Relaxed structures from a DFT study of interstitial B in Ge4SeS3 (P-1)

They can include metastable forms and reference structures, such as a clean host or a free molecule. Learned potentials proposed many of the starting structures, and made any amorphous part.

A periodic cell (BGe72S54Se18, charge -2, atomic moments summing to 0.6 μB), relaxed in r2SCAN+rVV10:
145
Lattice="6.8548 8.5378 -10.6638 6.9353 8.5062 10.6651 10.3842 -8.4173 -10.6642" pbc="T T T"
Ge 14.59 1.148 -17.309
Ge 13.114 4.712 -14.62
Ge 18.814 4.736 -14.607
Se 14.399 -3.382 -14.36
Ge 14.31 -0.83 -14.406
Ge 16.418 1.745 -14.435
Se 13.252 2.181 -14.375
Se 18.934 2.223 -14.381
S 15.452 5.105 -14.297
S 21.204 5.103 -14.337
B 16.325 -0.328 -13.981
S 11.456 -3.397 -12.238
S 10.333 2.229 -12.245
S 12.586 5.029 -12.246
S 18.335 5.102 -12.242
S 13.641 -0.538 -12.122
S 16.01 2.347 -12.149
Ge 10.202 4.643 -11.97
Ge 11.272 -0.966 -11.939
Ge 13.633 1.886 -11.858
Ge 15.92 4.753 -11.941
Ge 12.55 7.44 -11.885
Ge 18.299 7.509 -11.912
Ge 10.472 -7.305 -9.479
Ge 15.093 -1.636 -9.46
Ge 8.14 3.947 -9.496
Ge 12.806 -4.506 -9.368
Ge 9.328 -1.706 -9.389
Ge 17.408 1.149 -9.397
Ge 13.911 3.992 -9.404
Ge 19.672 4.033 -9.423
Ge 10.487 6.786 -9.447
Ge 21.993 6.862 -9.423
Ge 11.645 1.133 -9.346
S 8.099 6.366 -9.338
Ge 16.262 6.803 -9.338
S 10.42 -4.908 -9.064
S 12.701 -2.093 -9.066
S 9.265 0.721 -9.059
S 11.534 3.553 -9.062
S 17.302 3.587 -9.069
S 13.863 6.403 -9.058
S 19.619 6.448 -9.069
S 10.375 9.208 -9.123
S 16.147 9.23 -9.053
S 21.901 9.274 -9.06
S 15.028 0.763 -9.05
S 5.226 6.34 -7.102
S 10.96 6.377 -7.052
S 7.582 -4.98 -6.962
S 6.394 0.689 -7.007
S 12.174 0.703 -6.991
Se 8.602 3.607 -6.972
S 16.773 6.389 -6.976
Se 7.45 9.233 -7.02
Se 9.797 -2.079 -6.898
Se 14.404 3.595 -6.92
Ge 7.607 6.705 -6.895
Se 13.214 9.25 -6.937
Se 19.006 9.275 -6.901
Ge 9.952 -4.625 -6.653
Ge 6.54 -1.713 -6.683
Ge 12.307 -1.703 -6.699
Ge 8.76 1.077 -6.699
Ge 14.544 1.066 -6.684
Ge 5.377 3.947 -6.745
Ge 11.097 3.992 -6.696
Ge 16.915 3.988 -6.701
Ge 13.329 6.722 -6.703
Ge 19.161 6.748 -6.667
Ge 9.958 9.6 -6.743
Ge 15.725 9.632 -6.69
S 7.081 7.137 -4.368
Ge 14.233 -1.028 -3.962
Ge 5.231 1.816 -3.96
Ge 16.613 1.913 -3.964
Ge 17.675 10.305 -3.955
Ge 14.242 13.199 -3.974
Ge 8.415 -0.992 -3.898
Ge 10.8 1.9 -3.932
Ge 7.187 4.691 -3.924
Ge 13.033 4.661 -3.927
Ge 18.85 4.714 -3.936
Ge 9.549 7.586 -3.949
Ge 15.375 7.595 -3.91
Ge 11.934 10.15 -3.945
Se 9.76 5.022 -3.764
Se 5.202 -0.718 -3.718
Se 10.939 -0.629 -3.724
S 13.193 2.244 -3.663
S 18.985 2.297 -3.668
Se 15.544 5.055 -3.726
Se 14.418 10.68 -3.717
S 16.609 13.577 -3.662
S 7.58 1.965 -3.639
S 12.234 7.811 -3.623
S 17.78 7.921 -3.64
S 2.299 -0.645 -1.618
S 13.822 -0.602 -1.598
S 4.619 2.16 -1.603
S 10.359 2.207 -1.564
S 16.105 2.231 -1.601
S 12.638 5.024 -1.56
S 6.828 5.114 -1.572
S 9.052 7.87 -1.593
S 11.482 10.66 -1.593
S 13.737 13.509 -1.619
S 8.082 -0.707 -1.508
S 14.992 7.864 -1.518
Ge 7.959 1.738 -1.325
Ge 2.223 1.774 -1.326
Ge 13.71 1.825 -1.321
Ge 10.241 4.633 -1.287
Ge 12.584 7.466 -1.312
Ge 6.607 7.565 -1.345
Ge 9.087 10.256 -1.26
Ge 11.352 13.083 -1.327
Ge 4.505 4.577 -1.245
Ge 16.029 4.644 -1.25
Ge 14.897 10.278 -1.223
Ge 13.717 15.927 -1.225
Ge 5.896 1.107 1.219
Ge 10.477 6.777 1.248
Ge 11.668 1.131 1.275
Ge 8.225 3.926 1.305
Ge 14 3.942 1.344
Ge 12.812 9.596 1.28
S 12.695 12.016 1.544
S 5.835 3.519 1.588
S 11.608 3.547 1.621
S 8.111 6.337 1.615
S 13.881 6.362 1.619
S 10.425 9.197 1.588
S 7.569 9.146 3.648
S 2.966 3.472 3.652
S 8.741 3.497 3.673
Se 5.199 6.362 3.716
Se 10.97 6.392 3.744
Se 9.794 12.048 3.73
Ge 5.334 3.835 3.958
Ge 11.112 3.86 3.984
Ge 7.701 6.75 3.975
Ge 9.935 9.518 3.958
Ge 9.633 7.442 6.692
Se 6.356 7.798 6.926

A periodic cell (BGe32S24Se8, charge +3), relaxed in r2SCAN+rVV10 with forces of up to 0.17 eV/Å left:
65
Lattice="2.3529 -11.3034 -0.0003 -11.5463 -0.0593 -0.0006 -3.515 2.8268 -10.6645" pbc="T T T"
Ge -1.274 -7.392 -9.863
Ge -8.114 -1.59 -9.853
B -12.203 -3.052 -9.845
Ge -6.861 -7.423 -9.492
Ge -5.723 1.042 -9.425
Ge -4.419 -4.693 -9.308
Ge -11.385 0.964 -9.334
S -3.516 -7.839 -9.158
Ge -10.003 -4.868 -9.196
S -9.205 -7.904 -9.098
S -6.865 -5.02 -9.083
S -4.474 -2.232 -9.066
S -13.804 0.497 -9.068
S -8.134 0.706 -9.135
S -12.522 -4.812 -9.04
S -10.544 -2.424 -9.009
Ge -2.227 -1.745 -9.015
Se -0.609 -7.715 -7.194
Se -7.564 -2.155 -7.19
S -3.903 -5.054 -6.951
S -10.91 0.565 -6.978
S -5.224 0.671 -7.048
Se -6.262 -7.858 -6.932
S -9.675 -5.121 -6.885
Ge -9.662 -7.549 -6.741
Ge -3.678 -7.456 -6.721
Ge -7.302 -4.615 -6.722
Se -1.796 -2.074 -6.657
Ge -5.126 -1.724 -6.674
Ge -8.517 0.871 -6.711
Ge -2.878 1.114 -6.676
Ge -1.571 -4.618 -6.576
Ge -10.808 -1.795 -6.546
Ge -7.417 -7.021 -4.691
Ge -4.095 -9.534 -4.011
Ge -1.868 -6.784 -4.021
Ge -8.854 -1.127 -3.996
Ge -9.883 -9.542 -3.942
Ge -11.127 -3.884 -3.912
Ge -5.357 -3.864 -3.911
Ge -3.134 -1.066 -3.874
S -7.49 -9.263 -3.758
Se -5.164 -6.381 -3.758
Se -6.347 -0.759 -3.772
S -1.716 -9.175 -3.698
Se -10.892 -6.409 -3.721
S -8.732 -3.554 -3.665
S -2.99 -3.485 -3.579
Se -12.137 -0.75 -3.641
S -4.567 -9.2 -1.623
S -2.349 -6.35 -1.642
S -9.226 -0.66 -1.599
S 1.15 -9.095 -1.541
S -5.898 -3.5 -1.518
S -0.019 -3.498 -1.515
S -3.492 -0.673 -1.536
Ge -6.965 -9.525 -1.393
Ge -1.259 -9.56 -1.317
Ge -4.722 -6.806 -1.292
Ge -2.427 -3.967 -1.29
Ge -8.366 -3.616 -1.308
Ge 0.744 -6.689 -1.248
Ge -11.562 -1.136 -1.217
Ge -5.877 -1.059 -1.249
S -8.436 -6.07 -1.048

A periodic cell (BGe32S24Se8, charge -1), relaxed in r2SCAN+rVV10 with forces of up to 0.37 eV/Å left:
65
Lattice="2.3529 -11.3034 -0.0003 -11.5463 -0.0593 -0.0006 -3.515 2.8268 -10.6645" pbc="T T T"
Ge -6.872 -7.425 -9.483
Ge -1.117 -7.373 -9.418
Ge -10.359 -4.575 -9.408
Ge -4.535 -4.592 -9.437
Ge -8.069 -1.747 -9.426
Ge -2.252 -1.73 -9.416
Ge -11.485 1.007 -9.363
Ge -5.722 1.057 -9.351
S -6.941 -4.99 -9.28
S -9.24 -7.862 -9.107
S -3.48 -7.83 -9.075
S -12.743 -5.014 -9.061
S -4.63 -2.174 -9.095
S -8.112 0.67 -9.07
S -10.441 -2.17 -9.03
S -13.871 0.621 -9.029
S -9.802 -5.017 -7.074
Se -6.397 -7.75 -6.962
S -4.047 -4.987 -7.045
Se -7.545 -2.122 -6.958
S -10.951 0.621 -6.981
S -5.173 0.644 -6.994
Se -0.59 -7.75 -6.93
Ge -7.427 -4.649 -6.874
Se -1.785 -2.107 -6.91
Ge -9.623 -7.415 -6.735
Ge -3.904 -7.369 -6.694
Ge -1.668 -4.634 -6.679
Ge -5.019 -1.772 -6.71
Ge -8.585 1.017 -6.678
Ge -2.806 1.031 -6.668
Ge -10.795 -1.789 -6.63
S -7.873 -4.266 -4.302
Ge -9.747 -9.611 -4.02
Ge -4.18 -9.493 -3.96
Ge -5.349 -3.801 -3.963
Ge -3.038 -1.2 -3.967
Ge -7.831 -6.794 -3.901
Ge -1.983 -6.706 -3.928
Se -5.278 -6.359 -3.758
S -7.392 -9.421 -3.675
S -1.782 -9.124 -3.677
Se -11.031 -6.337 -3.697
Ge -11.056 -3.831 -3.661
Ge -8.962 -1.166 -3.74
Se -12.095 -0.824 -3.697
Se -6.466 -0.713 -3.722
S -2.767 -3.554 -3.627
B -9.03 -3.273 -3.401
S -4.629 -9.164 -1.596
S 1.196 -9.152 -1.65
S -2.376 -6.307 -1.574
S -5.874 -3.486 -1.614
S -3.483 -0.691 -1.606
S -8.172 -6.276 -1.54
Ge -1.197 -9.571 -1.358
Ge -8.341 -3.802 -1.408
S -0.102 -3.454 -1.405
S -9.306 -0.66 -1.433
Ge -7.044 -9.53 -1.336
Ge -2.517 -3.874 -1.285
Ge -5.871 -1.093 -1.261
Ge -4.736 -6.75 -1.247
Ge 1.053 -6.743 -1.229
Ge -0.137 -1.02 -1.159

A periodic cell (BGe32S24Se8, charge +2, atomic moments summing to 0.6 μB), relaxed in r2SCAN+rVV10 with forces of up to 0.33 eV/Å left:
65
Lattice="2.3529 -11.3034 -0.0003 -11.5463 -0.0593 -0.0006 -3.515 2.8268 -10.6645" pbc="T T T"
Ge -2.36 -1.656 -9.562
Ge -4.666 -4.523 -9.539
Ge -6.85 -7.423 -9.432
Ge -8.053 -1.766 -9.435
Ge -11.469 0.992 -9.36
Ge -5.724 1.052 -9.371
Ge -1.089 -7.355 -9.341
Ge -10.358 -4.651 -9.249
S -4.747 -2.093 -9.194
S -9.208 -7.896 -9.089
S -3.45 -7.824 -9.113
S -6.995 -4.997 -9.085
S -10.425 -2.235 -9.114
S -13.893 0.663 -9.091
S -8.118 0.657 -9.096
S -12.781 -4.984 -8.828
B -2.153 -4.29 -7.288
S -3.937 -4.855 -7.186
Se -1.89 -2.235 -7.059
S -10.972 0.552 -7.008
S -5.215 0.694 -7.023
Se -6.307 -7.758 -6.946
Se -0.558 -7.746 -6.88
S -9.774 -5.065 -6.937
Se -7.599 -2.119 -6.946
Ge -3.792 -7.351 -6.774
Ge -10.819 -1.865 -6.758
Ge -5.086 -1.711 -6.764
Ge -9.568 -7.492 -6.725
Ge -7.407 -4.643 -6.695
Ge -8.575 0.982 -6.718
Ge -2.829 1.019 -6.717
Ge -1.561 -4.682 -5.222
Ge -9.847 -9.611 -4.017
Ge -4.178 -9.485 -4.002
Ge -7.628 -6.835 -3.987
Ge -5.425 -3.883 -4.023
Ge -8.857 -1.137 -3.985
Ge -3.064 -1.034 -4.041
Ge -1.724 -6.808 -3.784
Se -5.124 -6.378 -3.783
Ge -10.961 -4.023 -3.848
Se -12.102 -0.844 -3.783
Se -6.356 -0.705 -3.786
S -7.481 -9.234 -3.713
S -1.748 -9.14 -3.707
S -8.611 -3.573 -3.678
S -2.97 -3.493 -3.689
Se -10.798 -6.522 -3.633
S -3.468 -0.686 -1.661
S -4.61 -9.16 -1.63
S 1.226 -9.236 -1.609
S -7.96 -6.418 -1.576
S -2.272 -6.337 -1.557
S -5.754 -3.512 -1.647
S 0.014 -3.519 -1.58
S -9.232 -0.726 -1.617
Ge -7.002 -9.599 -1.335
Ge -1.171 -9.594 -1.302
Ge -4.717 -6.761 -1.279
Ge -8.116 -3.987 -1.285
Ge -11.599 -1.109 -1.276
Ge -5.854 -1.083 -1.294
Ge -10.304 -6.904 -1.153
Ge -2.35 -3.925 -1.189

A periodic cell (BGe32S24Se8, charge -3), relaxed in r2SCAN+rVV10 with forces of up to 0.22 eV/Å left:
65
Lattice="2.3529 -11.3034 -0.0003 -11.5463 -0.0593 -0.0006 -3.515 2.8268 -10.6645" pbc="T T T"
S -1.92 -4.294 -9.708
Ge -6.909 -7.329 -9.413
Ge -4.338 -4.72 -9.353
Ge -13.7 -1.932 -9.414
Ge -8.055 -1.828 -9.37
Ge -11.586 1.076 -9.378
Ge -12.484 -7.348 -9.26
Ge -5.664 1.051 -9.33
Ge -10.377 -4.778 -9.223
S -3.396 -7.856 -9.057
S -9.254 -7.82 -9.054
S -4.602 -2.254 -9.104
S -8.083 0.622 -9.072
S -13.92 0.78 -9.071
S -7.028 -4.995 -9.039
S -10.407 -2.26 -9.045
B -12.364 -5.304 -8.622
S -3.85 -5.063 -7.013
S -10.967 0.636 -7.018
S -5.144 0.584 -6.997
Se -6.351 -7.8 -6.933
S -9.684 -5.049 -6.918
Se -7.493 -2.166 -6.893
Se -1.707 -2.236 -6.927
Se -0.55 -7.883 -6.831
Ge -4.975 -1.823 -6.767
Ge -3.816 -7.431 -6.729
Ge -7.318 -4.718 -6.715
Ge -10.799 -1.776 -6.726
Ge -2.732 0.909 -6.74
Ge -8.598 0.985 -6.725
Ge -9.607 -7.444 -6.608
Ge -1.386 -4.806 -6.647
Ge -1.897 -6.707 -4.097
Ge -11.118 -3.891 -4.059
Ge -9.909 -9.55 -4.001
Ge -4.149 -9.504 -3.953
Ge -7.662 -6.753 -3.995
Se -10.927 -6.405 -4.005
Ge -5.298 -3.86 -3.92
Ge -8.882 -1.106 -3.918
Ge -3.08 -1.114 -3.916
S -1.788 -9.18 -3.701
Se -5.165 -6.381 -3.682
S -8.705 -3.493 -3.663
Se -12.122 -0.752 -3.677
Se -6.368 -0.721 -3.699
S -7.551 -9.151 -3.62
S -2.936 -3.505 -3.579
S 1.12 -9.111 -1.665
S -8.108 -6.317 -1.658
S -4.609 -9.17 -1.56
S -2.243 -6.329 -1.629
S -5.795 -3.515 -1.553
S -0.008 -3.497 -1.607
S -3.487 -0.653 -1.552
S -9.257 -0.672 -1.534
Ge -10.53 -6.73 -1.431
Ge -1.266 -9.501 -1.341
Ge -8.215 -3.912 -1.305
Ge -7.017 -9.54 -1.193
Ge -2.345 -3.947 -1.223
Ge -5.851 -1.099 -1.192
Ge -4.634 -6.764 -1.139
Ge -11.614 -1.129 -1.114

A periodic cell (BGe32S24Se8, charge -1), relaxed in r2SCAN+rVV10:
65
Lattice="2.3529 -11.3034 -0.0003 -11.5463 -0.0593 -0.0006 -3.515 2.8268 -10.6645" pbc="T T T"
Ge -2.268 -1.772 -9.403
Ge -6.894 -7.39 -9.349
Ge -1.047 -7.435 -9.334
Ge -4.64 -4.559 -9.26
Ge -8.022 -1.75 -9.295
Ge -5.644 0.966 -9.295
Ge -11.552 1.077 -9.318
Ge -10.455 -4.559 -9.224
S -9.276 -7.764 -9.095
S -7.059 -4.969 -9.073
S -4.659 -2.111 -9.126
S -13.951 0.586 -9.115
S -3.37 -7.934 -8.986
S -10.432 -2.1 -8.999
S -12.867 -5.113 -8.91
S -8.033 0.646 -8.929
S -5.056 0.567 -7.009
S -11.417 0.821 -6.976
Se -0.521 -7.899 -6.867
Se -6.323 -7.726 -6.909
S -9.9 -4.971 -6.918
S -4.442 -4.537 -6.896
Se -1.786 -2.164 -6.901
Se -7.459 -2.147 -6.835
Ge -9.608 -7.387 -6.707
Ge -3.67 -7.304 -6.684
Ge -7.491 -4.666 -6.679
Ge -4.875 -2.025 -6.678
Ge -10.888 -1.533 -6.66
Ge -2.488 0.862 -6.68
Ge -2.067 -4.813 -6.572
Ge -8.605 1.007 -6.552
Ge -4.05 -9.517 -5.56
Ge -9.878 -9.574 -3.956
Ge -7.679 -6.766 -3.999
Ge -1.915 -6.95 -3.895
Ge -11.095 -3.882 -3.948
Ge -5.292 -3.868 -3.917
Ge -8.724 -1.068 -3.93
Ge -3.02 -1.123 -3.922
Se -5.161 -6.405 -3.793
S -7.507 -9.179 -3.722
Se -10.98 -6.453 -3.705
Se -12.02 -0.787 -3.712
S -2.904 -3.551 -3.641
S -8.694 -3.494 -3.636
Se -6.139 -0.704 -3.564
B -3.513 -9.918 -3.536
S -1.686 -9.388 -3.417
S -4.441 -9.283 -1.948
S 1.273 -9.17 -1.559
S -2.306 -6.371 -1.568
S -8.093 -6.331 -1.586
S -0.004 -3.505 -1.575
S -9.17 -0.687 -1.552
S -5.746 -3.613 -1.541
S -3.306 -0.818 -1.461
Ge -6.832 -9.584 -1.416
Ge -4.648 -6.889 -1.34
Ge -8.17 -3.926 -1.274
Ge -2.402 -3.922 -1.272
Ge -10.44 -6.807 -1.209
Ge -11.564 -1.133 -1.199
Ge -1.058 -9.707 -1.065
Ge -5.692 -1.206 -1.066

A periodic cell (BGe32S24Se8, charge +3), relaxed in HSE06:
65
Lattice="2.3529 -11.3034 -0.0003 -11.5463 -0.0593 -0.0006 -3.515 2.8268 -10.6645" pbc="T T T"
Ge -6.921 -7.496 -9.299
Ge -1.171 -7.339 -9.318
Ge -10.35 -4.607 -9.3
Ge -4.527 -4.62 -9.279
Ge -8.027 -1.804 -9.325
Ge -2.218 -1.679 -9.315
Ge -5.754 1.087 -9.319
S -10.415 -2.184 -9.094
S -4.603 -2.166 -9.065
S -8.125 0.614 -9.072
S -3.553 -7.811 -9.006
S -6.934 -5.065 -9.033
S -12.739 -4.966 -9.009
S -9.407 -7.97 -8.926
S -13.793 0.805 -8.904
B -11.968 1.417 -8.838
S -11.108 0.728 -7.284
S -9.806 -4.992 -6.965
S -5.228 0.65 -6.99
S -3.988 -5.024 -6.914
Se -7.51 -2.179 -6.861
Se -1.789 -2.064 -6.854
Se -6.424 -7.816 -6.841
Se -0.724 -7.668 -6.798
Ge -10.861 -1.65 -6.803
Ge -8.739 0.98 -6.787
Ge -7.418 -4.715 -6.687
Ge -4.992 -1.746 -6.726
Ge -3.88 -7.448 -6.64
Ge -1.602 -4.616 -6.642
Ge -9.761 -7.366 -6.545
Ge -2.91 1.119 -6.533
Ge -5.019 -4.066 -4.294
Ge -8.782 -1.2 -4.136
Ge -4.179 -9.474 -3.888
Ge -7.641 -6.809 -3.922
Ge -1.928 -6.739 -3.907
Ge -11.123 -3.872 -3.907
Ge -3.033 -1.179 -3.93
Ge -9.988 -9.479 -3.78
Se -6.313 -0.782 -3.77
Se -5.106 -6.527 -3.688
Se -10.956 -6.377 -3.668
S -8.647 -3.57 -3.676
S -2.741 -3.575 -3.655
S -1.814 -9.147 -3.592
Se -12.14 -0.7 -3.556
S -7.6 -9.169 -3.462
S -5.533 -3.737 -1.813
Ge -7.819 -3.981 -1.592
S -9.248 -0.716 -1.616
S -4.6 -9.243 -1.506
S 1.029 -9.059 -1.451
S -2.236 -6.381 -1.508
S -8.09 -6.222 -1.475
S 0.042 -3.509 -1.529
Ge -5.735 -1.45 -1.536
S -3.592 -0.7 -1.472
Ge -1.372 -9.464 -1.226
Ge 0.967 -6.629 -1.16
Ge -2.344 -3.969 -1.237
Ge -6.964 -9.53 -1.139
Ge -4.602 -6.814 -1.137
Ge -0.117 -1.147 -1.088
Ge -7.838 -1.866 -0.182

A periodic cell (BGe32S24Se8, charge +2, net moment 1 μB), relaxed in HSE06 with forces of up to 0.13 eV/Å left:
65
Lattice="2.3529 -11.3034 -0.0003 -11.5463 -0.0593 -0.0006 -3.515 2.8268 -10.6645" pbc="T T T"
Ge -8.025 -1.81 -9.361
Ge -6.948 -7.509 -9.334
Ge -1.161 -7.359 -9.321
Ge -10.351 -4.621 -9.312
Ge -4.523 -4.621 -9.303
Ge -2.244 -1.64 -9.331
Ge -5.745 1.076 -9.313
S -6.939 -5.079 -9.052
S -10.413 -2.196 -9.112
S -4.609 -2.162 -9.063
S -8.128 0.612 -9.093
S -3.546 -7.818 -9.015
S -12.739 -4.983 -9.017
S -9.44 -7.987 -8.911
S -13.858 0.81 -8.845
B -12.038 1.401 -8.809
S -11.134 0.715 -7.263
S -9.808 -4.993 -6.972
S -5.267 0.648 -6.965
Se -6.434 -7.819 -6.868
S -4.015 -5.015 -6.945
Se -7.513 -2.188 -6.889
Se -1.791 -2.076 -6.88
Se -0.737 -7.665 -6.794
Ge -10.863 -1.663 -6.809
Ge -8.754 0.976 -6.801
Ge -7.412 -4.717 -6.703
Ge -1.636 -4.62 -6.652
Ge -5.009 -1.755 -6.709
Ge -3.897 -7.429 -6.647
Ge -9.772 -7.363 -6.541
Ge -2.956 1.117 -6.488
Ge -5.112 -3.98 -4.125
Ge -8.751 -1.188 -4.041
Ge -4.138 -9.533 -3.885
Ge -7.635 -6.812 -3.937
Ge -1.931 -6.75 -3.891
Ge -11.092 -3.871 -3.907
Ge -2.999 -1.14 -3.945
Ge -9.932 -9.491 -3.847
Se -5.12 -6.481 -3.694
Se -10.956 -6.379 -3.669
S -2.789 -3.554 -3.655
Se -6.278 -0.795 -3.698
Se -12.059 -0.715 -3.694
S -1.779 -9.158 -3.578
S -8.636 -3.571 -3.65
S -7.548 -9.19 -3.533
S -5.588 -3.663 -1.706
S -9.288 -0.707 -1.585
S -4.608 -9.23 -1.513
S 1.117 -9.081 -1.496
S -2.261 -6.359 -1.513
S -8.059 -6.326 -1.513
Ge -7.9 -4.012 -1.505
S 0.003 -3.472 -1.548
S -3.316 -0.715 -1.541
Ge -2.381 -3.941 -1.261
Ge -5.673 -1.298 -1.338
Ge -1.249 -9.577 -1.231
Ge -6.977 -9.512 -1.189
Ge -4.624 -6.8 -1.165
Ge 1.042 -6.668 -1.173
Ge -0.203 -1.095 -1.199
Ge -7.886 -1.879 -0.123

A periodic cell (BGe32S24Se8, charge +1), relaxed in HSE06:
65
Lattice="2.3529 -11.3034 -0.0003 -11.5463 -0.0593 -0.0006 -3.515 2.8268 -10.6645" pbc="T T T"
Ge -4.677 -4.507 -9.521
Ge -2.389 -1.685 -9.529
Ge -6.867 -7.422 -9.41
Ge -8.076 -1.78 -9.417
Ge -11.486 0.989 -9.368
Ge -5.728 1.055 -9.356
Ge -1.135 -7.313 -9.314
Ge -10.439 -4.65 -9.22
S -4.777 -2.084 -9.173
S -9.219 -7.899 -9.077
S -3.48 -7.817 -9.086
S -7.007 -5 -9.074
S -10.464 -2.242 -9.094
S -13.9 0.639 -9.088
S -8.121 0.644 -9.075
S -12.849 -4.97 -8.744
S -4.044 -4.846 -7.199
B -2.223 -4.316 -7.167
Se -1.939 -2.233 -7.026
S -10.986 0.564 -7.016
S -5.215 0.684 -7.019
Se -6.345 -7.777 -6.932
Se -0.579 -7.764 -6.879
S -9.783 -5.061 -6.928
Se -7.619 -2.136 -6.925
Ge -3.847 -7.294 -6.757
Ge -5.096 -1.729 -6.756
Ge -9.6 -7.485 -6.714
Ge -7.419 -4.66 -6.702
Ge -10.869 -1.849 -6.736
Ge -8.596 0.961 -6.713
Ge -2.837 1.012 -6.731
Ge -1.58 -4.642 -5.176
Ge -3.024 -1.052 -4.055
Ge -9.84 -9.595 -4.01
Ge -4.198 -9.464 -3.996
Ge -7.635 -6.849 -3.956
Ge -10.922 -3.925 -4.048
Ge -5.6 -3.804 -3.989
Ge -8.738 -1.359 -3.976
Ge -1.648 -6.771 -3.788
Se -5.161 -6.329 -3.8
Se -12.075 -0.823 -3.796
Se -6.291 -0.673 -3.768
S -7.478 -9.26 -3.707
S -1.776 -9.086 -3.723
Se -10.762 -6.467 -3.695
S -2.998 -3.489 -3.678
S -8.221 -3.714 -3.642
S 0.007 -3.536 -1.694
S -3.419 -0.656 -1.675
S 1.218 -9.193 -1.629
S -4.616 -9.143 -1.642
S -7.926 -6.475 -1.555
S -2.285 -6.299 -1.605
S -5.626 -3.509 -1.573
S -9.19 -0.809 -1.637
Ge -6.993 -9.672 -1.356
Ge -1.162 -9.563 -1.326
Ge -4.724 -6.737 -1.33
Ge -8.012 -4.007 -1.294
Ge -2.355 -3.869 -1.32
Ge -11.562 -1.186 -1.309
Ge -5.782 -1.091 -1.279
Ge -10.293 -6.849 -1.22

A periodic cell (BGe32S24Se8, net moment 1 μB), relaxed in HSE06:
65
Lattice="2.3529 -11.3034 -0.0003 -11.5463 -0.0593 -0.0006 -3.515 2.8268 -10.6645" pbc="T T T"
Ge -4.694 -4.448 -9.586
Ge -2.418 -1.622 -9.578
Ge -8.082 -1.767 -9.451
Ge -6.869 -7.393 -9.446
Ge -11.499 1.027 -9.38
Ge -5.721 1.076 -9.388
Ge -1.127 -7.267 -9.313
Ge -10.447 -4.612 -9.246
S -4.801 -2.037 -9.195
S -9.221 -7.868 -9.082
S -3.463 -7.791 -9.094
S -7.017 -4.975 -9.1
S -10.466 -2.206 -9.108
S -13.917 0.712 -9.105
S -8.12 0.661 -9.098
S -12.844 -4.916 -8.752
S -4.03 -4.772 -7.244
B -2.212 -4.212 -7.181
Se -1.954 -2.138 -7.107
Se -6.334 -7.743 -6.964
S -9.785 -5.036 -6.955
Se -7.633 -2.11 -6.954
S -10.975 0.589 -7.037
S -5.216 0.7 -7.031
Se -0.592 -7.743 -6.871
Ge -3.833 -7.225 -6.767
Ge -10.916 -1.827 -6.753
Ge -5.099 -1.714 -6.774
Ge -9.609 -7.446 -6.705
Ge -7.427 -4.63 -6.712
Ge -8.584 0.991 -6.737
Ge -2.837 1.028 -6.737
Ge -1.685 -4.663 -5.183
Ge -9.849 -9.548 -3.986
Ge -3.837 -9.52 -4.049
Ge -1.894 -6.885 -3.983
Ge -7.668 -6.813 -3.987
Ge -11.017 -3.98 -4.016
Ge -5.505 -3.834 -4.003
Ge -8.823 -1.239 -3.994
Ge -3.214 -0.834 -3.981
Se -5.178 -6.343 -3.806
Se -12.192 -0.769 -3.825
Se -6.34 -0.748 -3.764
S -1.434 -9.59 -3.739
S -7.46 -9.213 -3.73
Se -10.909 -6.494 -3.736
S -8.473 -3.618 -3.689
S -3.049 -3.44 -3.729
S -4.482 -9.161 -1.718
S -2.333 -6.248 -1.68
S -0.074 -3.496 -1.711
S -9.248 -0.75 -1.657
S 1.272 -9.202 -1.598
S -8.016 -6.408 -1.605
S -5.735 -3.543 -1.605
S -3.445 -0.776 -1.554
Ge -6.897 -9.613 -1.411
Ge -1.139 -9.642 -1.375
Ge -2.463 -3.855 -1.383
Ge -11.642 -1.13 -1.361
Ge -10.379 -6.847 -1.278
Ge -4.67 -6.763 -1.337
Ge -8.127 -3.97 -1.348
Ge -5.831 -1.13 -1.258

A periodic cell (BGe32S24Se8, charge -1), relaxed in HSE06 with forces of up to 0.10 eV/Å left:
65
Lattice="2.3529 -11.3034 -0.0003 -11.5463 -0.0593 -0.0006 -3.515 2.8268 -10.6645" pbc="T T T"
Ge -4.707 -4.438 -9.593
Ge -2.43 -1.641 -9.59
Ge -8.095 -1.771 -9.461
Ge -6.872 -7.399 -9.449
Ge -11.499 1.016 -9.389
Ge -5.719 1.068 -9.388
Ge -1.12 -7.261 -9.311
Ge -10.482 -4.629 -9.241
S -4.811 -2.031 -9.195
S -9.211 -7.886 -9.064
S -3.454 -7.791 -9.078
S -7.032 -4.98 -9.094
S -10.483 -2.227 -9.103
S -13.917 0.701 -9.11
S -8.114 0.656 -9.086
S -12.868 -4.931 -8.694
S -4.078 -4.763 -7.251
B -2.251 -4.232 -7.117
Se -1.983 -2.148 -7.101
Se -6.337 -7.762 -6.964
Se -7.646 -2.128 -6.953
S -10.967 0.585 -7.039
S -5.208 0.7 -7.029
Se -0.612 -7.765 -6.869
S -9.79 -5.027 -6.949
Ge -3.855 -7.192 -6.766
Ge -9.641 -7.437 -6.667
Ge -7.427 -4.644 -6.708
Ge -10.945 -1.835 -6.738
Ge -5.102 -1.722 -6.748
Ge -8.572 0.969 -6.723
Ge -2.824 1.008 -6.742
Ge -1.706 -4.633 -5.103
Ge -3.681 -9.356 -4.092
Ge -11.05 -3.917 -4.119
Ge -9.819 -9.548 -3.989
Ge -2.085 -6.851 -3.986
Ge -7.689 -6.834 -3.96
Ge -5.612 -3.72 -3.976
Ge -8.758 -1.4 -3.999
Ge -3.223 -0.843 -3.984
S -1.314 -9.636 -3.761
Se -10.986 -6.486 -3.77
Se -5.228 -6.263 -3.799
Se -12.186 -0.762 -3.832
Se -6.313 -0.699 -3.772
S -7.417 -9.248 -3.74
S -8.224 -3.745 -3.687
S -3.055 -3.427 -3.655
S -4.432 -9.108 -1.77
S -2.39 -6.218 -1.691
S -0.085 -3.506 -1.748
S -9.225 -0.81 -1.679
S 1.303 -9.195 -1.604
S -8.025 -6.45 -1.585
S -5.698 -3.509 -1.553
S -3.45 -0.753 -1.548
Ge -6.841 -9.657 -1.445
Ge -1.109 -9.617 -1.406
Ge -8.091 -3.992 -1.353
Ge -2.466 -3.822 -1.376
Ge -11.629 -1.173 -1.379
Ge -10.402 -6.835 -1.342
Ge -4.705 -6.731 -1.344
Ge -5.836 -1.096 -1.279
